When Nd substituting for Ba in cubic barium difluoride (defect formation energy minimized over growth conditions) is calculated with r²SCAN with HSE06 band edges (remark: further charges may be stable), the formation energy with Fermi level at valence band top (charge +1) is -7.23 eV, the formation energy with Fermi level at valence band top (charge -1) is 9.32 eV, the formation energy with Fermi level at valence band top (charge -2) is 17.86 eV and the formation energy with Fermi level at valence band top (charge -3) is 27.30 eV.
When a random alloy of Al2.5B1.5C3 (space group R-3m) is calculated with DFT (r2SCAN) (remark: The cell didn't keep the structure that is given, since its atoms moved up to 1.0 Å from their sites, so its values are those of a distorted form), the volume is 9.8 Å³/atom.
We ran DFT (r2SCAN) on a (10-10)-oriented surface of Ti2PtAuAl2 (space group P-6m2) (outermost layer AuAl, subsurface 2 Ti) and found that its work function is 4.95 eV.
We ran hybrid DFT (HSE06) on C substituting for O neighboring In substituting for Hf in m-hafnium(IV) oxide (remark: the host may rearrange around C_O–In_Hf(+5); the host may rearrange around C_O(+6); C_O(+6) may not be converged; the host may rearrange around In_Hf(+1)) and found that its binding energy (positive if they attract) (Fermi level at the host's own trapped hole's level) is 1.25 eV.
When a (10-2)-oriented surface of NaBC6H3F5 (space group P2_1) (outermost layer F, subsurface H, from the bulk band edges) is calculated with r²SCAN+rVV10, the electron affinity is 2.25 eV.
We ran DD-RSH-CAM on the S vacancy in Ag2HgSiSe2S2 (space group Fmm2) (remark: further charges may be stable) and found that its transition level above valence band (+2/0) is 0.73 eV and its transition level below conduction band (+2/0) is 0.63 eV.
When the (001) surface of CaCrP2O7 (space group P-1) (ending in CaO over O, from the bulk band edges) is calculated with r²SCAN+U, the ionization energy is 5.14 eV.
When N on O's site next to interstitial H in Cu2O (space group Pn-3m) is calculated with hybrid DFT (HSE06), the binding energy (positive if they attract) (Fermi level at the valence band's top) is 1.23 eV, the binding energy (positive if they attract) (Fermi level at mid-gap) is 1.57 eV and the binding energy (positive if they attract) (between neutral defects) is 1.97 eV.